Calculated properties

[scalar-relativistic Hartree-Fock] isolated Ti⁰–Cs⁰ atom pair, lowest state found, referenced to the free atoms (remark: not checked against measurements): interatomic potential energy U(r) at r = 0.3 Å = 7730.1 eV, interatomic potential energy U(r) at r = 0.35 Å = 5233.5 eV, interatomic potential energy U(r) at r = 0.4 Å = 3694.7 eV, interatomic potential energy U(r) at r = 0.45 Å = 2696.8 eV, interatomic potential energy U(r) at r = 0.5 Å = 1984.5 eV, interatomic potential energy U(r) at r = 0.6 Å = 1097.5 eV
[PBEsol + a wind-force scattering model] ScSi (scandium monosilicide) in Cmcm, single Sc self-diffusion hop by the vacancy mechanism, jump distance 3.31 Å, fractional displacement (0, 0.28, -0.5) (remark: the same calculation in r2SCAN missed its lab check; its sign is often wrong in transition metals): wind effective charge–resistivity product K for current along the hop direction (negative if the atom is pushed with the electrons) = -136 μΩ cm
[HSE06 on r2SCAN geometries] amorphous indium gallium zinc oxide with an atomic ratio of In:Ga:Zn = 1:1:4, O atom (bonded to 1 In, 1 Ga and 2 Zn at 1.89 to 2.17 Å), sample 3, generated by quenching, no defect introduced (remark: such values missed their lab check; a learned potential made the glass): nuclear quadrupole coupling constant C_Q of ¹⁷O = -2.94 MHz
[transition-state theory on optB88-vdW//r2SCAN+rVV10] a-SiO2 (4.1 OH/nm²), reaction O-H* + Si(nPr)(OMe)3 → O-Si(nPr)(OMe)2* + MeOH (Si(nPr)(OMe)3 = trimethoxy(propyl)silane), surface cell area 1.45 nm², p = 10 Pa (remark: r2SCAN+rVV10 missed its lab check on sticking probabilities; one patch of a glass that a learned potential made; the slab has a lower form): log10(r_net / s⁻¹) per site at 150 °C, competing reactions neglected = -4.5, log10(r_net / s⁻¹) per site at 250 °C, competing reactions neglected = -2.3, log10(r_net / s⁻¹) per site at 350 °C, competing reactions neglected = -2.6, log10(r_net / s⁻¹) per site at 450 °C, competing reactions neglected = -2.8
[HSE06 on r2SCAN+rVV10 geometries] polar orthorhombic (Pca21) Hf0.5Zr0.5O2 with La on 6.25% of the cation sites and compensating vacancies on 1.56% of the O sites, (001) film at 0% biaxial strain, one quasi-random Hf15Zr15La2O63 cell, uniform polarization reversal with oxygen crossing the cation planes, through Pbcm: theoretical band gap (at the transition state) = 5.04 eV
[rev-vdW-DF2] Mo(HCl)NCl3 adsorbed on Mo/N-terminated β-Mo2N(001) (remark: some starts fell apart, so it may be short-lived): sum of net atomic Bader charges over the adsorbate = -1.35 e, Δφ on adsorption at 1.08 nm² per adsorbate = 0.15 eV, harmonic ν_max of the adsorbate = 2704 cm-1
[ωB97M-V//r2SCAN+rVV10] a-Al2O3 (7.2 OH/nm²), reaction Hhfac → hfac* + H* (by O-H scission; Hhfac = hexafluoroacetylacetone (enol)), cell footprint 1.11 nm² (remark: not checked against measurements; one patch of a glass that a learned potential made; the path is probably at a poor site; the slab has a lower form): reaction energy from the separated reactants to the adsorbed products = -1.06 eV
[a collision-limit estimate on ωB97M-V//PBE0-D3(BJ)] the gas-phase reaction ScCl2(NMe2) → ScCl2 + NMe2 (remark: not checked against measurements): log10 k∞ (s⁻¹), upper bound, 200 °C = -21.0, log10 k∞ (s⁻¹), upper bound, 300 °C = -14.0, log10 k∞ (s⁻¹), upper bound, 400 °C = -9.0
[PBEsol] 4H-silicon carbide, Pt replacing Si (PtSi), 4H polytype, hexagonal silicon site, q = -1, 3 unpaired spins (remark: its small supercell probably lowers the symmetry; from a small supercell, whose images affect the defect strongly): Pt–C interatomic distance (3 closest C neighbours) = 2.06 Å, spring constant along the Pt–C axis for each of the 3 nearest C atoms = 9.3 eV/Å², 4th shortest Pt–C interatomic distance = 2.08 Å, Pt–C stretching force constant for the 4th nearest C atom = 8.8 eV/Å²
[r2SCAN+rVV10] SnF4(001), reaction Sn(NMe2)* + F* + Ga(NMe2)3(g) → Sn(NMe2)2* + GaF(NMe2)2(g) at a top Sn atom (originally bonded to 6 F), 1.65 nm² cell (remark: not checked against measurements; a state may be metastable): reaction energy of ligand uptake = -0.27 eV
[B2GP-PLYP-D3(BJ)//ωB97X-D3(BJ)] gas-phase reaction e + ZrCl3(OSiH3) → SiH3O⁺ + ZrCl3⁻ + e (ion-pair formation, rearranged cation) (remark: not checked against measurements; a ground state's spin is unsure; spin-contaminated): 0 K thermochemical threshold energy = 10.66 eV
[r2SCAN] a-InGaZnO4 at a low density of 4.75 g/cm³, O atom (bonded to 1 In and 2 Ga at 1.83 to 2.12 Å), sample 1, generated by quenching, no defect introduced (remark: such values missed their lab check; a learned potential made the glass): nuclear quadrupole coupling constant C_Q of ¹⁷O = 6.23 MHz, asymmetry ηQ of the quadrupole coupling tensor = 0.06